Simulation summary

* V$_{2}$EuRb$_{3}$O$_{8}$ (P$\bar{3}$m1, No. 164): DFT (r2SCAN) m$_{e}$* (DOS) 6.8 m0, effective density of states in the conduction band at room temperature 4.4e+20 per cm³, energy difference from the first conduction band to the next with the same spin 2.79 eV, E$_{CBM}$(opposite spin) − E$_{CBM}$ 2.90 eV, hole effective mass m$_{p}$* 11 m0, density of states effective mass of holes 11 m0
* C$_{13}$H$_{10}$Br$_{2}$N$_{2}$O (P2$_{1}$2$_{1}$2, No. 18): r²SCAN+rVV10 m$_{e}$* (DOS) 6.5 m0, effective density of states in the conduction band at room temperature 4.2e+20 per cm³, CB1–CB2 separation 0.00 eV, hole effective mass m$_{p}$* 5.2 m0, density of states effective mass of holes 4.4 m0, VB effective density of states at room temperature 2.3e+20 per cm³
* Cr$_{2}$AlYSr$_{2}$O$_{7}$ (Ima2, No. 46): r²SCAN+U m$_{e}$* (DOS) 0.95 m0, effective density of states in the conduction band at room temperature 2.3e+19 per cm³, energy difference from the first conduction band to the next with the same spin 0.49 eV, hole effective mass m$_{p}$* 2.1 m0, density of states effective mass of holes 7.2 m0, VB effective density of states at room temperature 4.9e+20 per cm³
* 2H-barium cobaltite: r²SCAN+U m$_{e}$* (DOS) 21 m0, effective density of states in the conduction band at room temperature 2.4e+21 per cm³, energy difference from the first conduction band to the next with the same spin 0.00 eV, E$_{CBM}$(opposite spin) − E$_{CBM}$ 0.27 eV, hole effective mass m$_{p}$* 2.3 m0, density of states effective mass of holes 1.9 m0
* GdCrO4 (I4122): r²SCAN+U m$_{e}$* (DOS) 5.9 m0, effective density of states in the conduction band at room temperature 3.6e+20 per cm³, energy difference from the first conduction band to the next with the same spin 0.20 eV, E$_{CBM}$(opposite spin) − E$_{CBM}$ 0.67 eV, hole effective mass m$_{p}$* 5.5 m0, density of states effective mass of holes 8.5 m0
* Cr$_{2}$MnRb$_{2}$Se$_{6}$ (C2/m, No. 12): r²SCAN+rVV10 m$_{e}$* (DOS) 1.4 m0, effective density of states in the conduction band at room temperature 4.4e+19 per cm³, energy difference from the first conduction band to the next with the same spin 0.10 eV, E$_{CBM}$(opposite spin) − E$_{CBM}$ 0.73 eV, hole effective mass m$_{p}$* 1.6 m0, density of states effective mass of holes 2.3 m0
* TcNaCsCl$_{6}$ (P$\bar{3}$1c, No. 163): r²SCAN+rVV10 m$_{e}$* (DOS) 15 m0, effective density of states in the conduction band at room temperature 1.5e+21 per cm³, energy difference from the first conduction band to the next with the same spin 0.00 eV, hole effective mass m$_{p}$* 8.1 m0, density of states effective mass of holes 7.4 m0, VB effective density of states at room temperature 5.1e+20 per cm³
* VCeLi$_{2}$O$_{4}$ (I$\bar{4}$m2, No. 119): r²SCAN+U m$_{e}$* (DOS) 50 m0, effective density of states in the conduction band at room temperature 8.8e+21 per cm³, energy difference from the first conduction band to the next with the same spin 0.00 eV, hole effective mass m$_{p}$* 5.5 m0, density of states effective mass of holes 10 m0, VB effective density of states at room temperature 8.2e+20 per cm³